DFT results

[DFT (PBE)] manganese iron germanide MnFeGe4 (No. 97): electronic DOS in a window of about ±0.2 eV centered on the Fermi energy = 0.529 states/eV per atom, spin polarization P close to the Fermi level = -23.96 %, maximum spin magnetic moment on a single atom = 1.363 Bohr magnetons